Calculated properties

With HSE06, we obtain for TiN(001)/a-Ta₂O₅/TiN(001) stack with 5.2 excess O nm⁻² and an interstitial H (at a depth of 3.3 Å into the electrode from interface 1, 8.6×10¹³ cm⁻²) (remark: one site in one model) a hydrogen Bader charge of -0.39 e.